We ran r²SCAN+rVV10 on Fm-3m Co2FeAl(110) on Pnma CaZrO3(100) (remark: this method failed a lab check: work of separation) and found that its work of separation is 1.34 J/m². When a Fm-3m Co2MnSi(110)/F-43m ZnS(110) junction is calculated with r²SCAN+rVV10 (remark: this method failed a lab check: work of separation), the work of separation is 1.59 J/m². When W5O12 [Aem2, no. 39] is calculated with DFT (r2SCAN), the net moment is 0.00 μB per atom. When a V(110) coating on K2NiF4-type Sr2TiO4(001) is calculated with r²SCAN+rVV10 (remark: this method failed a lab check: a work of adhesion's change between two substrates), the work of separation is 1.64 J/m², the work of adhesion (at most twice the metal's surface energy) is 1.64 J/m² and the contact angle is 116 degrees.